DFT results

Within r²SCAN+rVV10 with HSE06 band edges, the HfS3(001)/CaMgC2O6(21-34) heterojunction is found to have a hole barrier from HfS3 into CaMgC2O6 of 1.41 eV and an electron barrier from CaMgC2O6 into HfS3 of -3.85 eV.
Within r²SCAN+rVV10, a PbI2/SnS van der Waals heterostructure is found to have a binding energy E_b of 12.18 meV/Å², an interlayer distance d of 3.561 Å and an interfacial dipole shift of -0.073 eV.
Cmcm Nb2B3(010) on Fd-3m Lu2Ti2O7(100) was studied in r²SCAN+rVV10 with HSE06 band edges (remark: this method failed a lab check: a barrier's change between two metals on one substrate), where its n-type SBH equals 0.41 eV and its p-type SBH equals 3.86 eV.
Within DFT (r2SCAN), a WSi2 contact to Si(110), with Li segregation is found to have a γ_int of 1.46 J/m2.
CdS0.125Se0.5625Te0.3125/MgS0.5Te0.5 on ZnTe(001) was studied in HSE06 with spin–orbit coupling, where its electron barrier from CdS0.125Se0.5625Te0.3125 into MgS0.5Te0.5 equals 1.409 eV, its hole barrier from CdS0.125Se0.5625Te0.3125 into MgS0.5Te0.5 equals 0.458 eV, its computed bandgap of CdS0.125Se0.5625Te0.3125 equals 1.084 eV and its computed bandgap of MgS0.5Te0.5 equals 2.951 eV.
a Hf2Si contact to 6H-SiC(000-1) was studied in DFT (r2SCAN), where its γ_int equals 1.60 J/m2.
Within r²SCAN+rVV10 with HSE06 band edges, the Zr2N2S(10-10)/hexagonal CdSe(10-10) heterojunction is found to have a hole barrier from Zr2N2S into CdSe of 0.71 eV and an electron barrier from CdSe into Zr2N2S of 0.68 eV.
Within r²SCAN+rVV10 with HSE06 band edges, a Co2Si(001) contact on LaN(100) (remark: this method failed a lab check: a barrier's change between two metals on one substrate) is found to have an n-type SBH of -0.31 eV and a p-type SBH of 0.95 eV.
Within HSE06 with spin–orbit coupling, the Ga0.0625Al0.9375N/Ga0.625Al0.375N heterojunction (substrate: GaN(0001)) is found to have an electron barrier from Ga0.0625Al0.9375N into Ga0.625Al0.375N of -0.808 eV, a computed bandgap of Ga0.0625Al0.9375N of 4.930 eV and a computed bandgap of Ga0.625Al0.375N of 3.881 eV.
Nb(110) on BeO(10−10) (wurtzite structure) was studied in r²SCAN+rVV10 (remark: this method failed a lab check: a work of adhesion's change between two substrates), where its ideal work of separation (W_sep) equals 1.04 J/m2, its W_adh (upper limit 2 × metal surface energy) equals 1.04 J/m2 and its angle of contact equals 126 °.
the Ag(111)/tetragonal zirconia-type HfO2(001) interface was studied in r²SCAN+rVV10 (remark: this method failed a lab check: a work of adhesion's change between two substrates), where its ideal work of separation (W_sep) equals 0.63 J/m2, its W_adh (upper limit 2 × metal surface energy) equals 0.63 J/m2 and its angle of contact equals 119 °.
the MgTe0.5625S0.4375/AlSb heterojunction (substrate: AlSb(110)) was studied in HSE06 with spin–orbit coupling (remark: this method failed a lab check: barrier for electrons), where its electron barrier from MgTe0.5625S0.4375 into AlSb equals 0.264 eV.
a LaIr2 contact to AlGaN2(000-1) was studied in r²SCAN with HSE06 band edges (remark: this method failed its lab check), where its n-type SBH equals 1.72 eV and its p-type SBH equals 2.46 eV.
I4/mmm Sr2TiO4(001) on P31c Si3N4(10-10) was studied in r²SCAN+rVV10 with HSE06 band edges, where its hole barrier from Sr2TiO4 into Si3N4 equals -0.62 eV and its electron barrier from Si3N4 into Sr2TiO4 equals -3.23 eV.
Within r²SCAN+rVV10, ZrSi2(010) on a MgRh2O4(100) substrate (remark: this method failed a lab check: work of separation) is found to have a separation work of 5.29 J/m2.
Within r²SCAN+rVV10, Pt(100) on a SrO2(001) substrate (remark: this method failed a lab check: work of separation) is found to have a separation work of 1.15 J/m2.